r2SCAN predicts that BaBiO3 (C2/m) has a C11 of 104 GPa, a C12 of 34.8 GPa, a C13 of 23.8 GPa, a C22 of 213 GPa, a C23 of 52.9 GPa and a C33 of 109 GPa.
r2SCAN predicts that Y2Pd4GaSi3 (P-4m2) has a Ga 4p PDOS per atom integrated over occupied states of 2.3, a centroid of the occupied Ga 4p PDOS (E_F = 0) of -3.48 eV, a Si 3p PDOS per atom integrated over occupied states of 2.9 and a centroid of the occupied Si 3p PDOS (E_F = 0) of -3.50 eV.
r2SCAN predicts that Sc2NiGa8 (P4/mmm) has a worst-axis ρ_0λ of 24.7 ×10⁻¹⁶ Ω m².
r2SCAN+U gives LiGaUBr6 (P-31c) an electron effective mass along c of 45 m0.
r2SCAN predicts that BaAl3Ge3 (Pm-3n) has an average QTAIM charge of Ba of 1.46 e, an average QTAIM charge of Al of 1.67 e and an average QTAIM charge of Ge of -2.16 e.
r2SCAN predicts that Rb2PaIr3O12 (R-3m) has a magnetization M of 0.03 μ_B/atom.
r2SCAN shifted to the HSE06 gap predicts that RbTlTiO3 (Cmcm) has a photon energy at which the direct absorption coefficient reaches 1 μm⁻¹ of 4.34 eV, a calculated onset–gap separation (E_onset − E_gap) of 0.19 eV, a photon energy at which the direct absorption coefficient reaches 10 μm⁻¹ of 4.65 eV, a 589 nm absorption coefficient due to k-conserving transitions of 0.00 per μm and a photovoltaic efficiency limit of a 0.5 μm film from direct optical transitions of 0.0 %.
r2SCAN predicts that Rb2Be3S4 (Ibam) has a m*_h,a of 1.2 m0, a b-axis hole effective mass of 1.7 m0 and a hole effective mass along c of 7.7 m0.
r2SCAN predicts that Rb5LaMo4O16 (P2/m) has a zz component of the La electric-field-gradient tensor in its principal axis system of -21.0 ×10²¹ V/m², an EFG asymmetry parameter η at the La site of 0.15, a magnitude of e²qQ/h at the La site of 104 MHz and a maximum lanthanum nuclear quadrupole resonance (NQR) frequency of 22.3 MHz.
r2SCAN gives Tm2NiAs2 (P6_3/mmc) a worst-axis ρ_0λ of 63.0 ×10⁻¹⁶ Ω m².
r2SCAN gives CaFe3N3 (P2_1/m) a Fe 3d PDOS per atom integrated over occupied states of 6.3, a centre of gravity of the occupied Fe 3d states with respect to the top of the valence band of -3.58 eV, a N 2p PDOS per atom integrated over occupied states of 4.4 and a centre of gravity of the occupied N 2p states with respect to the top of the valence band of -4.36 eV.
r2SCAN predicts that Y4Mg3 (P6/mmm) has an absorption cross section per unit volume of a small sphere in water from 400 to 700 nm of 33 μm²/μm³ and an absorption cross section per unit volume of a small sphere in water from 700 to 1350 nm of 6.8 μm²/μm³.